monoclinic KSc2NbO6 (C2/m); DFT-r2SCAN; lowest ω_opt(Γ) (< 0 if imaginary): -115.8 cm-1
orthorhombic In3AlPAs3 (Pmm2), at 4 GPa; PET-MAD-S 1.6 (machine-learned potential); lowest ω_opt(Γ) (< 0 if imaginary): 45.39 cm-1
B19 TiPt (Pmma), +1.12% shear strain between [100] and [010]; BEEF-vdW; lowest ω_opt(Γ) (< 0 if imaginary): 64.94 cm-1
trigonal Li3Ta2BiO9 (P-3m1); MACE-MPA-0 (machine-learned potential); lowest ω_opt(Γ) (< 0 if imaginary): -233.5 cm-1
4H-Ag (P63/mmc), +1% biaxial strain in the (0001) plane; DFT-HSE06; lowest ω_opt(Γ) (< 0 if imaginary): 45.83 cm-1
tetragonal TiVRu2Si4 (P4/mmm); DFT-PBEsol; lowest ω_opt(Γ) (< 0 if imaginary): 65.17 cm-1
α-O (C2/m); DFT (LDA); lowest ω_opt(Γ) (< 0 if imaginary): 28.41 cm-1
orthorhombic W2TiC2Si (Amm2); DFT-PBEsol; lowest ω_opt(Γ) (< 0 if imaginary): 64.78 cm-1
cubic HfAu3S4 (P-43m); vdW-DF2; lowest ω_opt(Γ) (< 0 if imaginary): -30.54 cm-1
orthorhombic KZrF5 (Immm), -1.5% biaxial strain in the (001) plane; DFT-PBEsol; lowest ω_opt(Γ) (< 0 if imaginary): 29.03 cm-1; orientationally averaged electronic relative permittivity ε_r,∞: 1.959; directionally averaged long-wavelength refractive index: 1.399
orthorhombic Y2OS2 (Cmc2_1); MACE-MPA-0+D3(BJ) (machine-learned potential); lowest ω_opt(Γ) (< 0 if imaginary): 97.29 cm-1
rhombohedral GaBAs2 (R3m); DFT-r2SCAN; lowest ω_opt(Γ) (< 0 if imaginary): 86.68 cm-1
tetragonal SrZrNi2 (P4/mmm); PET-OMat-S (machine-learned potential); lowest ω_opt(Γ) (< 0 if imaginary): 61.88 cm-1
tetragonal CaAuZn2Pb (I4mm); DFT-PBEsol; lowest ω_opt(Γ) (< 0 if imaginary): 44.02 cm-1
tetragonal K5PS (P4/mmm); BEEF-vdW; lowest ω_opt(Γ) (< 0 if imaginary): 51.05 cm-1
tetragonal MgPd2Ga (P4/mmm); vdW-DF-cx; lowest ω_opt(Γ) (< 0 if imaginary): 111.2 cm-1
cubic HfPtNiIn (F-43m); DFT-HSE06; lowest ω_opt(Γ) (< 0 if imaginary): 61.58 cm-1
monoclinic Sr2SbSnBi (P2_1/m); PET-MAD-S 1.6 (machine-learned potential); lowest ω_opt(Γ) (< 0 if imaginary): 36.02 cm-1
L12 Ni3In, +1.2% uniaxial strain along [001]; DFT-HSE06; lowest ω_opt(Γ) (< 0 if imaginary): 143.8 cm-1
chalcopyrite CuGaS2 (I-42d), -1% uniaxial strain along [110]; HISS+SOC; lowest ω_opt(Γ) (< 0 if imaginary): 85.01 cm-1
In2S3 (Fddd); DFT-r2SCAN; lowest ω_opt(Γ) (< 0 if imaginary): 44.31 cm-1; orientationally averaged electronic relative permittivity ε_r,∞: 7.175; directionally averaged long-wavelength refractive index: 2.679; vs observed: In2S3 (β, I41/amd): electronic permittivity = 6.5 (300 K, n-type); In2S3 (γ, P-3m1): refractive index = 2.84 (300 K, Sb-doped)
monoclinic AuAs (P2_1/m), on the lattice of AuSb; DFT-PBEsol; lowest ω_opt(Γ) (< 0 if imaginary): 58.23 cm-1
LiAgGa2Se4 (I-4); DFT-PBEsol; lowest ω_opt(Γ) (< 0 if imaginary): 42.26 cm-1
monoclinic Y2SnSe4 (C2/m); DFT-r2SCAN; lowest ω_opt(Γ) (< 0 if imaginary): 36.45 cm-1; orientationally averaged electronic relative permittivity ε_r,∞: 8.180; directionally averaged long-wavelength refractive index: 2.860